monoclinic Zr$_{6}$Sb$_{2}$N(11$\bar{2}$) surface (C2/m, No. 12)
functional: DFT (r2SCAN)
surface energy: 1.58 J/m2

monoclinic HgCu$_{2}$GeSe$_{2}$S$_{2}$(100) surface (C2, No. 5)
functional: DFT (r2SCAN)
surface energy: 0.33 J/m2